r2SCAN on HSE06 geometries predicts that a manganese-for-aluminum substitution in AlN (charge -1, spin 5/2, about C3v symmetry, nucleus: N with 4 Al at 1.89 to 1.90 Å, 3.09 Å from the atom with the most spin) (remark: in a test radical the isotropic part was over 25% off the all-electron value) has an isotropic hyperfine parameter A_iso of ¹⁴N of 1.14 MHz and a nitrogen-14 anisotropic hyperfine parameter (A∥ − a)/2 of 0.30 MHz.

DD-PBE0 on HSE06 geometries gives Al on Ga's site next to Be on Ga's site in wurtzite GaN (P63mc) (charge 0, spin 1/2, about Cs symmetry, nucleus: N with 4 Ga at 1.95 Å, 2.99 Å from the atom with the most spin, mean of 2 alike) an isotropic hyperfine parameter A_iso of ¹⁴N of 3.40 MHz, a nitrogen-14 anisotropic hyperfine parameter (A∥ − a)/2 of 2.59 MHz, a CQ(¹⁴N) of 0.23 MHz and a net spin within the atom's Voronoi cell of 0.045 electrons.

DFT-HSE06 predicts that a nitrogen–carbon defect pair (N_B–C_B) in hexagonal BN (at the measured lattice, charge 0, spin 1/2, about C1 symmetry, nucleus: N with 1 C at 1.28 Å and 1 B at 1.44 Å, 2.21 Å from the atom with the most spin) has an isotropic hyperfine parameter A_iso of ¹⁴N of 33.9 MHz, a nitrogen-14 anisotropic hyperfine parameter (A∥ − a)/2 of 3.66 MHz, a CQ(¹⁴N) of -4.10 MHz, an asymmetry parameter η of 0.21, a net spin within the atom's Voronoi cell of 0.058 electrons and an atomic s spin population ρs (PAW sphere) of 0.011 electrons.